Formula, Symmetry, System, Method, Remark, ΔEf [eV]
MnFrSb, P4/nmm, "neutral missing Sb atom, 24-atom host supercell, chemical potentials taken from the elemental phases", HSE06, doubtful: it includes the strain energy of another functional's geometry, 3.47